extra Mo atom in densified amorphous SiO2, net charge +2, mean of per-cell minimum-energy sites / r2SCAN (remark: the glass is a bond-switching model) / net Bader charge of Mo: 1.50 e / total magnetic moment: 4 μ_B
bare Mo(110) surface, surface Mo atom (bonded to 10 Mo, and to O of the adsorbate; 0.2 Å above the adsorbate-free surface's top heavy atom) beside intact adsorbed Hf(MeCp)2Me(OMe), surface concentration Γ = 0.65 nm⁻² / r2SCAN on r2SCAN+rVV10 geometries (remark: partly dissociated, with a bond stretched by over 18%; at best metastable, as a reacted form is lower) / net Bader charge of the molybdenum atom in the ground state: 0.25 e / q_Bader(Mo) with the core hole (hole charge included): -0.19 e
bare Pt(111) surface, Mo atom (in C5MoO5; bonded to 4 C and O, and to 2 Pt of the surface) of reacted Mo(CO)6 (split into C5MoO5 (on Pt) and CO (on Pt)), surface concentration Γ = 0.94 nm⁻² / r2SCAN on r2SCAN+rVV10 geometries (remark: other products may be lower) / net Bader charge of the molybdenum atom in the ground state: 1.46 e / q_Bader(Mo) with the core hole (hole charge included): 1.06 e / Bader electrons gained by the adsorbate upon core-hole creation (overestimates the charge transfer): 1.06
an extra Mo atom in amorphous Y2Si2O7, charge 0, mean over cells / r2SCAN (remark: a learned potential made the glass) / Bader net charge q_B of Mo at the top of the migration barrier: 0.95 e / total magnetic moment at the transition state of migration: 3 μ_B / distance from Mo to its nearest atom at the transition state of migration: 2.05 Å / strain energy of the glass at the transition state of migration: 6.18 eV
bare θ-TaN(0001), ending in Ta, Mo atom (in C6MoO6; bonded to 6 C, and to 2 Ta of the surface) of reacted Mo(CO)6 (split into C5MoO5 (on Ta) and CO (on Ta)), surface concentration Γ = 1.12 nm⁻² / r2SCAN on r2SCAN+rVV10 geometries (remark: the surface is metastable, as it has a lower form; other products may be lower) / net Bader charge of the molybdenum atom in the ground state: 1.25 e / q_Bader(Mo) with the core hole (hole charge included): 0.84 e / Bader electrons gained by the adsorbate upon core-hole creation (overestimates the charge transfer): 1.01
bare Ir(111) surface, Mo atom (in Cl3Mo; bonded to 3 Cl, and to 3 Ir of the surface) of the adsorbed product of the step MoCl4* → MoCl3* + Cl* (earlier: MoCl5 dissociates at its bond to Cl), surface concentration Γ = 0.98 nm⁻² / r2SCAN on r2SCAN+rVV10 geometries (remark: the product may have lower forms) / net Bader charge of the molybdenum atom in the ground state: 1.45 e / q_Bader(Mo) with the core hole (hole charge included): 1.00 e / Bader electrons gained by the adsorbate upon core-hole creation (overestimates the charge transfer): 1.30
trinickel silicide in Pm-3m, molybdenum substituting for silicon (Mo_Si) / r2SCAN / Mo Bader charge: 0.84 e / Mo magnetic moment: 0 μ_B / V_rel: 5.0 Å³ / nearest Mo–Ni separation: 2.48 Å